Calculated properties

RPBE against the same mixture predicts that Y₃PdC (Cmcm) (compare: mixture) has a RPBE energy relative to the mixture of competing phases of 64 meV atom⁻¹. r2SCAN meta-GGA gives Sc₃ZrN₄ (Pm-3m) a D_calc of 5.09 g/cm³, an E_hull (compound itself excluded from the hull) of -5 meV atom⁻¹, an E_coh per atom of 6.78 eV per atom and a density of states at the Fermi level of 0.13 per eV per atom. GW (G₀W₀@r²SCAN) predicts that WS₂ (R-3m) (start: r²SCAN) has a computed band-gap energy of 1.77 eV. In experiments on WS2 (2H, P63/mmc), the band gap is 1.35 eV (bulk). r2SCAN meta-GGA gives NaBaBN₂ (Aem2) a cell volume per atom of 17.3 Å^3/atom.